First-principles data

compound & space group & case & functional & remark & result \\
\hline
amorphous phase of In-Ga-Zn-O with 2:1:3 cation stoichiometry & - & O atom (bonded to 1 In and 2 Zn at 1.87 to 2.05 Å), defect-free, quenched sample 7 & r²SCAN with semicore states & such values missed their lab check; a learned potential made the glass & oxygen-17 quadrupolar coupling C_Q 5.57 MHz \\
GaAs(110) slab whose top Ga atoms each carry one OH and whose top As atoms each carry one H & - & recoil ejection of OH from the surface, kick along the outward normal to the group OH as a whole, which has 1 O-Ga bond to the surface and whose O lies 0.49 Å below the highest atom, 1.35 nm² cell at 0 K & HSE06 on r²SCAN geometries & not checked against measurements & unrelaxed removal energy of neutral OH (all atoms fixed) 4.19 eV \\
solution-phase equilibrium [Pt(HSO4)(H2O)3]⁺ ⇄ [Pt(SO4)(H2O)3] + H⁺ (solvent: water) & - & ligand, in any protonation state: sulfate & ωB97M-V/SMD//B3LYP-D4 with 12 explicit outer waters & this method missed its lab check; the method's mean absolute error on like measurements is 1.6 log units & pK_a at 25 °C -4.8; standard reaction free energy ΔG° at 25 °C -27.4 kJ mol⁻¹ \\
5-atom rhenium cluster on the (100) surface of copper & - & lowest form found, unreacted with the surface & RPBE & the same calculation in r2SCAN+rVV10 missed its lab check & Eb/n relative to isolated adatoms (positive = attractive) 2.34 eV; adatom detachment energy (one atom, final state an isolated adatom) 2.58 eV; per-atom energy with the bulk metal as zero 2.02 eV; cluster binding energy per atom with respect to atoms in vacuum (> 0 if bound) 5.02 eV; fragmentation energy into adsorbed clusters of 3 and 2 atoms 4.12 eV \\
2H-phase MoS2 (P63/mmc) with 2.08% O-for-S substitution (dopant concentration 7.7×10²⁰ cm⁻³) & - & bulk layered crystal, periodic array of neutral dopants, at the undoped r2SCAN+rVV10 lattice, no spin-orbit coupling & LAK on r²SCAN+rVV10 geometries & not checked against measurements & doping-induced valence band edge shift (aligned at the host cores) 0.020 eV; unfolded weight at the valence band edge Ev 98 %; O character of the VBM 1.0 %; ΔEC on doping (host-core aligned) 0.031 eV; unfolded spectral weight of the conduction band minimum 94 %; O contribution to the conduction band minimum 0.4 % \\
the reaction Co(acac)3(g) + 2 SiH2I2(g) → CoSi2(s) + 3 CH3CCH(g) + 6 CO(g) + 9/2 H2(g) + 4 HI(g) & - & acac: acetylacetonate & optB88-vdW//rev-vdW-DF2 & this method missed its lab check, putting depositions too far uphill & ΔE_rxn (electronic) 16.05 eV; reaction free energy ΔG(T = 200 °C, pi = 1 bar for each gas) 3.98 eV; reaction free energy ΔG(T = 300 °C, pi = 1 bar for each gas) 1.85 eV; reaction free energy ΔG(T = 400 °C, pi = 1 bar for each gas) -0.28 eV \\
hydroxylated monoclinic HfO2(-111), with 2.3 terminal OH and 2.3 bridging OH per nm² & - & C atom (bonded to 3 H and Si) of intact adsorbed SiMeCl3, coverage 0.76 per nm² & PBEsol ΔSCF on r²SCAN+rVV10 geometries & not checked against measurements; at best metastable, as a reacted form is lower & core-level C 1s binding-energy shift (relative to C bonded to 3 H and Si in gaseous SiMeCl3) -1.38 eV \\
monoclinic gallium oxide & - & Hg(Ga), charge +1, spin 1, on the Ga site with 6 O at a mean 2.00 Å, about Cs symmetry, nucleus: Hg with 6 O at 2.09 to 2.20 Å, part of the defect and with the most spin & DD-PBE0 on HSE06 geometries & the isotropic part lacks core polarization & ¹⁹⁹Hg isotropic hyperfine coupling constant A_iso -1751 MHz; anisotropic ¹⁹⁹Hg hyperfine constant b (A∥ = a + 2b) -18.2 MHz \\
elementary step Ir(CH2CHCH2)(CO)3* + O* ⟶ Ir(CH2CHCH2)(CO)2* + CO2* on O-precovered Ir(211) at 7.7 O per nm² & - & 1.82 nm² cell & optB88-vdW//rev-vdW-DF2 & the same calculation in rev-vdW-DF2 missed its lab check on clean surfaces' barriers; an adsorbed state may be short-lived; it may split as it lands; the barrier may be too high, as the path starts above the reactants' lowest state; a lower path, on which other bonds change too, may exist & activation barrier with respect to the separately adsorbed reactants 1.28 eV \\
β-ZrF4(-111) & - & reaction Zr* + 4 F* + 3 SiI4(g) → Zr vacancy + ZrFI3(g) + 3 SiFI3(g) at a top Zr atom (originally bonded to 6 F), 1.80 nm² cell & ωB97M-V//r²SCAN+rVV10 & r2SCAN+rVV10 missed its lab check on which materials etch & total reaction energy per atom removed 2.08 eV \\
am-SiO2 with a surface OH concentration of 4.1 per nm² & - & C atom (in C2H6NZr; bonded to 3 H and N; one of 2 alike) of the adsorbed product of the step O-H* + (O)2Zr(NMe2)2* → (O)3Zr(NMe2)* + HNMe2 (earlier: Zr(NMe2)4 binds at O-H and loses NMe2 as HNMe2, then the grafted group loses NMe2 as HNMe2 to another O-H), coverage 0.69 per nm² & PBEsol ΔSCF on r²SCAN+rVV10 geometries & its lab check passed, but had no case like this; one small patch, and a learned potential made the glass; the surface is metastable, as it has a lower form; the product may have lower forms & EB(C 1s) (adsorbate-free surface E_vac = 0, calibrated to one experimental line) 291.43 eV \\
fifth transition state in the aqueous cleavage of the Si-N bond of Si(NH2)2(OH)-NHSiH3 (a cluster model of silicon nitride) by acid hydrolysis with H3O⁺ & - & 4 further explicit waters, etchant at 1 mol/L, associative path; at this point: 3 H transfers & B3LYP-D4/C-PCM & - & internuclear distance of the scissile Si–N bond to the leaving group 1.854 Å; magnitude of the unstable-mode frequency 713 cm^-1 \\
amorphous Si3N4 with F and NH surface densities of 4.3 and 4.3 nm⁻², respectively & - & etch step (*N)SiF3 + CHF3(g) → *N(CHF2) + SiF4(g) (CHF3 breaking the last Si-N back bond; once the site has reacted with 2 HF), at the Si that starts bonded to F at 1.57, F at 1.58, F at 1.58 and N at 1.67 Å, whose 1.67 Å bond breaks, 1.16 nm² cell & r²SCAN+rVV10 & one patch of a glass that a learned potential made; one site of one small amorphous model; the surface is metastable, as it has a lower form & vacuum-aligned HOMO level of the starting slab -6.19 eV; slab conduction band minimum (CBM) including surface states, relative to vacuum, before reaction -1.97 eV; Δμ⊥ per cell (initial surface → TS, outward positive) -0.23 e Å; partial atomic charge (Hirshfeld) of the reacting N in the transition structure -0.32 e \\
pristine Mo(110) & - & one impact of a neutral 5 eV F atom, incident along the normal, on a line that passes 0.87 Å from Mo at the top and 0.84 Å from Mo 2.1 Å below the top, slab at 0 K & RPBE on r²SCAN geometries & not checked against measurements; one trajectory, not a mean & ΔE_final of the relaxed F-holding slab and everything that left it, at rest, relative to the untouched slab plus free F -4.48 eV \\
CH2 adsorbed at 4.8 CH3 nm⁻² precoverage on the Si-terminated tetragonal WSi2(112) surface & - & 1.24 nm² cell & rev-vdW-DF2 & this method missed its lab check on clean surfaces & E_f (vs. CH4(g), H2(g)) 0.93 eV \\
polar orthorhombic (Pca21) HfO2 with Y on 6.25% of the cation sites and V on 6.25% of the cation sites & - & stress-free, one quasi-random Hf28Y2V2O64 cell, uniform polarization reversal through the tetragonal structure & HSE06 on r²SCAN+rVV10 geometries & not checked against measurements; the tetragonal structure is distorted & barrier height for polarization switching 17.1 meV per formula unit \\
amorphous In-Ga-O with In:Ga = 1:2 & - & O atom (neighbours Ga at 1.84 Å (which has 4 O), Ga at 1.84 Å (4 O), Ga at 1.89 Å (5 O)), defect-free, quenched sample 3 & DFT-r2SCAN & not checked against measurements; a learned potential made the glass & initial-state O 1s core-level binding energy shift relative to the O average in the defect-free film 0.76 eV \\
single CuInP2S6-type layer of CuInP2Se6 & - & at -2% biaxial strain, uniform polarization reversal at fixed lattice, at the transition state & r²SCAN+rVV10 & not checked against measurements & closest In–Se contact around 6-coordinate In 2.72 Å; longest In–Se contact around In in 6-fold coordination 2.81 Å; closest Cu–Se contact around 6-coordinate Cu 2.51 Å; longest Cu–Se contact around Cu in 6-fold coordination 3.03 Å \\
gaseous SeO2Cl2 & - & name: dichlorodioxoselenium & G0W0@ωB97X-D3(BJ)//ωB97X-D3(BJ) & - & electron binding energy of occupied level 1, numbered downward from the highest with degenerate levels taken together 12.3 eV; electron binding energy of occupied level 2, numbered downward from the highest with degenerate levels taken together 12.4 eV; electron binding energy of occupied level 3, numbered downward from the highest with degenerate levels taken together 12.7 eV; electron binding energy of occupied level 4, numbered downward from the highest with degenerate levels taken together 13.1 eV; electron binding energy of occupied level 5, numbered downward from the highest with degenerate levels taken together 13.1 eV; electron binding energy of occupied level 6, numbered downward from the highest with degenerate levels taken together 13.7 eV \\
amorphous Al2O3 with 7.2 OH per nm² & - & band of the bend of OH bonded to Al (mixed with the Al-O stretch of O bonded to two Al and Hf; one mode per cell) at the reacting site after the step O-H* + HfCl4 → O-HfCl3* + HCl, 1.1 nm² cell & r²SCAN+rVV10 & not checked against measurements; one small patch, and a learned potential made the glass; other bonds also changed, which the equation doesn't show; the product may have lower forms & infrared intensity per cell for polarization perpendicular to the surface 230 km/mol \\
(OH + H)/Si0.5Ge0.5(100) (Si–OH and Ge–H on each dimer, alternate sides of the row) & - & O atom (bonded to Ru; one of 2 alike) of intact adsorbed RuO4, coverage 0.82 per nm² & r²SCAN ΔSCF on r²SCAN+rVV10 geometries & its lab check passed, but had no case like this; one random arrangement of the alloy; at best metastable, as a reacted form is lower; a bond of the surface opens; less sure, as electrons probably drifted into a level that the hole pulls down & EB(O 1s) (adsorbate-free surface E_vac = 0, calibrated to one experimental line) 534.94 eV \\
near-interfacial V_O defect with one N atom added, a-ZrO2 on a-Al2O3 & - & 0.1 Å into the amorphous Al2O3 from interface 1 & DFT-r2SCAN & one site in one model; the glass itself may hold the carrier; the passivant doesn't stay bonded at the defect; a nearby site is lower; a lower state of another sort isn't counted; includes a wider rearrangement of the stack; an unsure charge correction; its depth differs with its charge; the same calculation in HSE06 missed its lab check & +5/+4 trap level above the valence band edge of amorphous ZrO2 0.33 eV \\
RhSi (rhodium silicide) & Pnma & isolated 0.31 nm thick (010) slab, 2 atomic layers, 300 K, current along [100] & RPBE on rescaled r²SCAN geometries & not checked against measurements; very sensitive to the Fermi level & ballistic conductance per unit width 1.38 G₀/nm; ballistic electrical conductance divided by cross-section area 0.342 ×10¹⁵ S/m²; area-normalized ballistic conductance relative to bulk 2.96; ratio of electrical conductivity to that of the bulk for a common constant relaxation time 5.95 \\
one extra Ag atom in organosilicate glass (SiCOH) with a 1:1 methyl:Si ratio & - & mean over cells' lowest sites & DFT-r2SCAN & not checked against measurements; the glass is a bond-switching model & (+/0) CTL above the VBM 3.38 eV; (0/-) CTL above the VBM 4.25 eV \\